Computed values

crystal  symmetry  system  functional  result  lab value
KAu₈Ga₁₄  I4mm  -  r2SCAN+rVV10  crystal density 9.76 g/cm³; formation energy with respect to competing phases 24 meV/atom; cohesive energy of the solid 3.43 eV per atom; DOS at EF 0.30 per eV per atom  -
Hf₂Ir₄InSn  P4/mmm  -  DFT-PBEsol  crystal density 16.98 g/cm³; formation energy with respect to competing phases 35 meV/atom; DOS at EF 0.28 per eV per atom  -
Al₄GeSiTe₂  P3m1  -  r2SCAN+rVV10  crystal density 3.68 g/cm³; cohesive energy of the solid 3.80 eV per atom  -
YNb3O6  P6322  -  DFT (r2SCAN)  crystal density 6.03 g/cm³; formation energy with respect to competing phases -25 meV/atom; cohesive energy of the solid 7.04 eV per atom  -
InAlSe3S2  Cc  -  DFT (r2SCAN)  crystal density 3.96 g/cm³; formation energy with respect to competing phases 81 meV/atom; cohesive energy of the solid 3.40 eV per atom  -
PbCu₂O₄  I4₁/a  -  r2SCAN+U  crystal density 8.67 g/cm³; formation energy with respect to competing phases 10 meV/atom  -
Zr6SiB11  P-62m  -  DFT (r2SCAN)  crystal density 5.95 g/cm³; formation energy with respect to competing phases 80 meV/atom; cohesive energy of the solid 6.89 eV per atom; DOS at EF 0.17 per eV per atom  -
Ca4CoHf6Ti5O27F  P1  -  r2SCAN+rVV10  crystal density 6.45 g/cm³; formation energy with respect to competing phases 50 meV/atom; cohesive energy of the solid 7.05 eV per atom  -
Zr₃AlC₂ MAX phase  -  -  DFT (r2SCAN)  crystal density 5.61 g/cm³; formation energy with respect to competing phases 18 meV/atom; cohesive energy of the solid 6.84 eV per atom; DOS at EF 0.26 per eV per atom  density = 5.77 g/cm³ (theoretical density from lattice parameters)
In₂GeCl₆  Fm-3m  -  r2SCAN+rVV10  crystal density 3.82 g/cm³; formation energy with respect to competing phases 238 meV/atom; cohesive energy of the solid 2.97 eV per atom  -
Cu₃Hf₂Nb₂O₁₂  Pn-3  -  r2SCAN+U  crystal density 6.97 g/cm³; formation energy with respect to competing phases 24 meV/atom  -
HfW2O8  P-3m1  -  optB86b-vdW  crystal density 6.33 g/cm³; formation energy with respect to competing phases 69 meV/atom  -
Cs₃AgAl₄O₈  P-1  -  DFT-PBEsol  crystal density 4.14 g/cm³; formation energy with respect to competing phases 86 meV/atom  -
LiInSeS  P3m1  -  DFT (r2SCAN)  crystal density 4.75 g/cm³; formation energy with respect to competing phases 76 meV/atom; cohesive energy of the solid 3.38 eV per atom  -
CaTh₄P₅  I4/m  -  DFT (r2SCAN)  crystal density 7.39 g/cm³; formation energy with respect to competing phases 7 meV/atom; cohesive energy of the solid 5.98 eV per atom; DOS at EF 0.42 per eV per atom  -
TiAlB₄  P6/mmm  -  DFT (r2SCAN)  crystal density 3.84 g/cm³; formation energy with respect to competing phases 71 meV/atom; cohesive energy of the solid 6.03 eV per atom; DOS at EF 0.28 per eV per atom  -
LuZnF₅  C2/c  -  DFT (r2SCAN)  crystal density 5.66 g/cm³; formation energy with respect to competing phases 56 meV/atom; cohesive energy of the solid 5.02 eV per atom  -
WMo7O24  Cm  -  r2SCAN+U  crystal density 4.81 g/cm³; formation energy with respect to competing phases 4 meV/atom  -
MoRe₃C₂  P-6m2  -  DFT (r2SCAN)  crystal density 16.08 g/cm³; formation energy with respect to competing phases 4 meV/atom; cohesive energy of the solid 7.34 eV per atom; DOS at EF 0.28 per eV per atom  -
CsMg₂BiSe  Cmcm  -  r2SCAN+rVV10  crystal density 4.70 g/cm³; formation energy with respect to competing phases -9 meV/atom; cohesive energy of the solid 2.92 eV per atom  -
KFe₂As₂  I4/mmm  -  DFT (r2SCAN)  crystal density 4.62 g/cm³; cohesive energy of the solid 3.58 eV per atom  -
wurtzite BeS  P6₃mc  -  DFT (r2SCAN)  crystal density 2.36 g/cm³; formation energy with respect to competing phases 8 meV/atom; cohesive energy of the solid 4.59 eV per atom  BeS (ZnS type, F-43m): density = 2.36 g/cm³; BeS (zincblende, F-43m): cohesive energy = 200.8 kcal/mol, or 4.354 eV per atom
Ga₈Ge₂As₈H₉Cl₈F  P3m1  -  r2SCAN+rVV10  crystal density 3.56 g/cm³; formation energy with respect to competing phases 51 meV/atom; cohesive energy of the solid 3.06 eV per atom  -
ZnHf₂S₄  Pmma  no spin  DFT (r2SCAN)  crystal density 6.50 g/cm³; cohesive energy of the solid 5.21 eV per atom; DOS at EF 0.341 per eV per atom  -